When the (10-10) Zr2MoB6 surface in #191 (4.6 Å thick film) is calculated with SevenNet-0 (machine-learned potential), the surface energy is 2.48 J/m².
We ran PBEsol on a nickel substitutional on germanium (Ni(Ge)) (site 2 of 2) in CrSi2-type TaGe2 (16.7% Ni doping) and found that its density of states within about 0.4 eV of the Fermi level is 0.593 states/eV per atom.
We ran BEEF-vdW on a neutral cobalt-on-nickel antisite defect (Co(Ni)) in Co2NiAl3 in #156 (54-atom supercell, referenced to the pure elements) (remark: doubtful: it includes the strain energy of another functional's geometry) and found that its defect formation energy is 0.34 eV.
We ran mBEEF on Al substituting for In in In3Se4 in P-43m (16.7% Al) and found that its density of states within about 0.4 eV of the Fermi level is 0.277 states/eV per atom.